a freestanding ZrO2 membrane with (010) faces and 6 cation layers, derived from the monoclinic P21/c polymorph (F substituted for O at 2 F per O, 1 O replaced per 27 Å² on each face) was studied in r2SCAN+rVV10 (remark: not checked against measurements; the k-mesh can miss a band edge), where its electron affinity E_vac − EC (bulk EC, avg. of both faces) equals 4.10 eV.

an isolated slab with 5 metal-atom layers built from bulk ferroelectric Pca21 Hf0.5Zr0.5O2 in the (111) orientation (spontaneous polarization along c, Hf/Zr/Hf/Zr plane sequence, 1 H2O/45 Å² adsorbed on each face, 1 H⁺/45 Å² shifted from the + face to the − face) was studied in r2SCAN+rVV10 (remark: not checked against measurements; sensitive to the arrangement of H; the k-mesh can miss a band edge), where its bulk-referenced electron affinity (positive polarization face) equals 2.42 eV and its EA (bulk band edge, negative polar face) equals 1.74 eV.